First-principles data

Task: estimate the DFT (PBEsol) result for orthorhombic GeH2SiTb2 in Amm2.
Answer: shear modulus 64 GPa and Young's modulus 156 GPa

Q: What does r²SCAN+U give for monoclinic NaO9V4 in Pc?
A: The volume is 12.0 Å³ per atom.

Q: What does r²SCAN+U give for orthorhombic Ba3Cu2O5 in Immm?
A: The density is 6.31 g/cm³ and the energy above competing phases is 25 meV/atom.

Q: What does Boltzmann equation in r²SCAN+U give for AlWO4 in Cmmm (temperature: 300) (remark: without scattering by spins)?
A: The mean lattice thermal conductivity at 300 K by the Boltzmann equation in r2SCAN+U is 19.03 W/(m K), the lattice thermal conductivity in r2SCAN+U at 300 K in the worst direction is 16.84 W/(m K) and the ratio of the lattice thermal conductivity in r2SCAN+U at 300 K in the best direction to that in the worst is 1.3.

Task: estimate the r2SCAN meta-GGA result for rhombohedral Co2CuHf2LiSn2(01-18) surface in R3m (spin polarization neglected) (remark: may be polar).
Answer: surface energy 1.63 J/m²

Q: What does DFT (PBEsol) give for the (001) surface of Sb2O(SO4)2 in C2?
A: The surface energy is 0.14 J/m².

Q: What does r2SCAN meta-GGA give for orthorhombic Al5CoO18Te3 in Cmm2?
A: The bulk modulus is 230 GPa.

Task: estimate the Boltzmann equation in r²SCAN+U result for rhombohedral F4Fe in R-3c (temperature: 300).
Answer: mean width of the phonons, as a share of their frequency, at 300 K by the Boltzmann equation in r2SCAN+U 4.49 % and share of the lattice thermal conductivity that is tunnelling between modes at 300 K by the Boltzmann equation in r2SCAN+U 25.32 %

Q: What does r2SCAN meta-GGA give for monoclinic Ge2Ir2La4Sn3 in C2/m?
A: The shear modulus is 29 GPa and the Young's modulus is 77 GPa.

Task: estimate the r2SCAN meta-GGA result for orthorhombic IrOs2Te6 in Pnma.
Answer: volume 23.8 Å³ per atom

Task: estimate the r²SCAN+U result for rhombohedral MgO6Rh2Ti in R3.
Answer: energy of formation -2.06 eV per atom

Task: estimate the rev-vdW-DF2 result for trigonal B3N3Sb2Te6Y2 in P3.
Answer: energy of formation -0.96 eV per atom

Q: What does r2SCAN meta-GGA give for BaAgCuSiSe4 in Cc?
A: The density is 5.23 g/cm³, the energy above competing phases is 11 meV/atom and the cohesive energy is 3.87 eV/atom.

Task: estimate the Boltzmann equation in r²SCAN result for monoclinic GeK6NaO8V in P2_1 (temperature: 300).
Answer: mean lattice thermal conductivity in r2SCAN at 300 K 0.69 W/(m K), lattice thermal conductivity in its worst direction at 300 K by the Boltzmann equation in r2SCAN 0.62 W/(m K), ratio of the best direction's lattice thermal conductivity to the worst's at 300 K by the Boltzmann equation in r2SCAN 1.26, mean width of the phonons, as a share of their frequency, at 300 K by the Boltzmann equation in r2SCAN 6.79 % and share of the lattice thermal conductivity that is tunnelling between modes at 300 K by the Boltzmann equation in r2SCAN 59.51 %

Task: estimate the r2SCAN meta-GGA result for hexagonal Co3Ge2Sn in P-62m.
Answer: shear modulus 85 GPa and Young's modulus 217 GPa

Task: estimate the HSE06 hybrid DFT result for orthorhombic H6Ru2Sr in Pnma.
Answer: energy of formation -0.41 eV per atom

Q: What does r2SCAN meta-GGA give for sulvanite-type Cu3TaTe4(110) surface?
A: The surface energy is 0.53 J/m².

Task: estimate the r2SCAN meta-GGA result for rhombohedral Al5Li6NbO12 in R3m.
Answer: energy of formation -2.90 eV per atom

Q: What does Meep, on r²SCAN with the gap of HSE06 give for Cs4MgZn5Te8 in P-42m?
A: The wire-grid extinction ratio at 248 nm is 51.5 dB and the wire-grid transmittance at 248 nm is 41 %.

Q: What does r²SCAN+rVV10 give for rhombohedral Ag3As12Ge3KSi3Sn4 in R3?
A: The volume is 24.1 Å³ per atom.

Q: What does r²SCAN+U give for tetragonal LiMoO2 in I4_1/amd?
A: The shear modulus is 91 GPa and the Young's modulus is 223 GPa.

Q: What does r²SCAN+rVV10 give for the (11-26) surface of Na6LiSc14As7S14 in R-3?
A: The ionization potential is 4.44 eV.

Q: What does r2SCAN meta-GGA give for trigonal ISbSrZn in P-3m1?
A: The net moment is 0.00 μB per atom.

Q: What does r2SCAN meta-GGA give for monoclinic HgK2SiTe6Zn2(11-1) surface in C2/c?
A: The surface energy is 0.22 J/m².

Task: estimate the HSE06 hybrid DFT result for monoclinic MoO5S in P2_1/m (temperature: 100) (remark: without scattering by spins).
Answer: lattice thermal conductivity in its best direction at 100 K by the Boltzmann equation in HSE06 15.45 W/(m K), mean lattice thermal conductivity with one isotope of each element at 100 K by the Boltzmann equation in HSE06 11.34 W/(m K), lattice thermal conductivity along a at 100 K by the Boltzmann equation in HSE06 15.42 W/(m K), lattice thermal conductivity along b at 100 K by the Boltzmann equation in HSE06 11.14 W/(m K) and lattice thermal conductivity along c at 100 K by the Boltzmann equation in HSE06 6.73 W/(m K)

Task: estimate the r²SCAN+rVV10 result for Na3V5O14 in P-1.
Answer: energy of formation -2.51 eV per atom

Task: estimate the r2SCAN meta-GGA result for orthorhombic RhSe3Sm in Pnma (carriers: electrons, per-atom: 0.1).
Answer: superconducting temperature with 0.1 electrons per atom in r2SCAN 2.8 K, superconducting temperature by anisotropic theory with 0.1 electrons per atom in r2SCAN 3.1 K, electron-phonon coupling λ with 0.1 electrons per atom in r2SCAN 0.58 and logarithmic mean energy of the phonons that couple with 0.1 electrons per atom in r2SCAN 13.1 meV

Q: What does r²SCAN+D4 give for trigonal Ir3SbTe2 in P-3m1?
A: The bulk modulus is 144 GPa.

Task: estimate the HSE06+D3 result for PtSe2 in R-3m.
Answer: net moment 0.00 μB per atom

Q: What does r²SCAN+rVV10 give for rhombohedral Ag2AsSc3Te4 in R-3m?
A: The bulk modulus is 60 GPa.

Q: What does r2SCAN meta-GGA give for the (100) surface of Ru2HfSi in Fm-3m?
A: The surface energy is 2.70 J/m².

Task: estimate the r²SCAN+U result for alpha-O5SV.
Answer: Debye mean of the sound speeds 3.89 km/s, highest sound speed in any direction 7.83 km/s, lowest sound speed in any direction 2.74 km/s, acoustic impedance of a polycrystal 20.5 MRayl and least lattice thermal conductivity at 300 K by Cahill's model 1.25 W/(m K)